Within PBEsol, P21/c-phase ZrO2 with 6.25% Ge on cation sites, the dopants filling adjacent cation planes in turn, with the plane normal along the polar phase's b axis (Zr30Ge2O64 cell at its equilibrium lattice parameters) (remark: not checked against measurements) is found to have a shortest edge of the pseudocubic cell of 5.119 Å, a middle edge of the pseudocubic cell of 5.161 Å and a longest edge of the pseudocubic cell of 5.334 Å.

Within r2SCAN+rVV10, orthorhombic antipolar Hf0.5Zr0.5O2 (space group No. 61, Pbca) containing aluminum on 6.25% of its cation sites and charge-balancing oxygen vacancies on 1.56% of its O sites (epitaxially strained to the (001) plane of the polar phase at +2% biaxial strain, in its own lowest-energy orientation, single Hf15Zr15Al2O63 SQS) (remark: not checked against measurements) is found to have a shortest edge of the pseudocubic cell of 4.919 Å, a middle edge of the pseudocubic cell of 5.119 Å and a longest edge of the pseudocubic cell of 5.345 Å.

tetragonal (P42/nmc) Hf0.5Zr0.5O2 with La on 6.25% of the cation sites and compensating vacancies on 1.56% of the O sites (clamped to the polar phase's (111) plane at +3% biaxial strain, in its own lowest orientation, one quasi-random Hf15Zr15La2O63 cell) was studied in r2SCAN (remark: not checked against measurements; the tetragonal cell is distorted, and is tetragonal only on average), where its shortest edge of the pseudocubic cell equals 5.187 Å, its middle edge of the pseudocubic cell equals 5.195 Å and its longest edge of the pseudocubic cell equals 5.253 Å.

titanium-doped ZrO2, monoclinic P21/c polymorph, 6.25% cation-site doping (epitaxially strained to the (001) plane of the polar phase at +3% biaxial strain, in its own lowest-energy orientation, single Zr30Ti2O64 SQS) was studied in r2SCAN (remark: not checked against measurements), where its shortest edge of the pseudocubic cell equals 5.105 Å, its middle edge of the pseudocubic cell equals 5.204 Å and its longest edge of the pseudocubic cell equals 5.446 Å.